Simulation summary

- Na2O [P63/mmc]: HSE06 hybrid DFT (remark: doubtful: it relaxed to a cell whose proportions differ from the given one's by over 8%) heat of formation -1.04 eV/atom [measured: Na2O (Fm-3m): formation enthalpy -415.2 kJ/mol (298 K)]
- Cu4SiGeTe6 [No. 8]: AM05 calculated band gap Eg 0.00 eV
- ZrIrCo [Imma], -1% biaxial strain in the (010) plane: r2SCAN meta-GGA density of states N(E) averaged over approximately EF ± 0.2 eV 1.083 states/eV per atom, ΔE vs. the undeformed cell 4.380 meV per atom, ⟨σ∥⟩ (tension positive) -4.590 GPa
- Ba2MnO3 [No. 164]: PBEsol+U net magnetization 0.83 μB per atom
- PtCu3Al [Imm2]: HISS calculated band gap Eg 0.00 eV
- Ru2CuAl [P2/m]: MACE-MPA-0 (machine-learned potential) lowest zone-centre optic mode frequency (negative when imaginary) 63.31 1/cm
- Ruddlesden-Popper K3Zn2F7: evGW@r2SCAN threshold energy for strong absorption (10 per micrometer) 11.75 eV, reflectance at 589 nm 2.323 %, n at 589 nm 1.360, extinction coefficient k at 589 nm 0.000, n at 193 nm 1.395, extinction coefficient k at 193 nm 0.000
- C4H8N2O4 [No. 12], +2.4% shear strain between [100] and [010]: OFR2 calculated minimum direct band gap 3.044 eV
- PtTeSe4 [No. 12]: rVV10 heat of formation -0.12 eV/atom
- YGeNO2 [I212121]: r2SCAN meta-GGA V/N 10.9 Å³ per atom
- CoNi3 [No. 139]: DFT-LDA orbital moment m_orb of the most strongly magnetic element 0.071 μ_B
- NaHSe [P4mm]: HSE06+D3(BJ) 50th-percentile optical transition energy 7.587 eV
- Ca2Ir4LiSi3 [No. 115]: DFT (PBEsol) bulk modulus 150 GPa
- Pd4Al3Ga3 [No. 6], Pm order with 61% unlike pairs: PET-OMAD-S (machine-learned potential) heat of formation -0.67 eV/atom
- La3PdNi2 [No. 123]: MACE-MPA-0 (machine-learned potential) heat of formation -0.42 eV/atom
- Fe2CoPd9 [P4/mmm], +4.5% shear strain between [001] and [100]: r2SCAN meta-GGA net magnetization 1.01 μB per atom